r2SCAN with a full core hole gives the mean spectrum of 8 random O atoms in InGaZnO4 quenched into the amorphous state at 270 K ps⁻¹ (defect-free quenched configuration #4, spectral broadening 1 eV, measured ZnO peak used as the energy calibration standard) (remark: not checked against measurements; a learned potential made the glass) a peak cross-section of the O K-edge absorption (1st of 2 peaks) of 0.93 Mb and a peak cross-section of the O K-edge absorption (2nd of 2 peaks) of 0.74 Mb. r2SCAN with a full core hole predicts that an O atom (neighbours Zn at 2.05 Å (which has 4 O), Zn at 2.05 Å (4 O), Zn at 2.13 Å (3 O), In at 2.16 Å (5 O); 1.91 Å from the defect) at an O vacancy (charge 0; the missing O was bonded to 1 In and 3 Zn; nearest metals Zn at 1.4 Å, Zn at 1.8 Å, In at 2.0 Å, Zn at 2.5 Å and Zn at 3.1 Å) in amorphous In-Zn oxide (In:Zn = 1:3) (1 eV broadening, energy scale calibrated to ZnO's measured peak) (remark: not checked against measurements; a learned potential made the glass; the structure isn't a minimum in HSE06) has a peak cross-section of the O K-edge absorption (1st of 2 peaks) of 1.04 Mb and a peak cross-section of the O K-edge absorption (2nd of 2 peaks) of 0.46 Mb.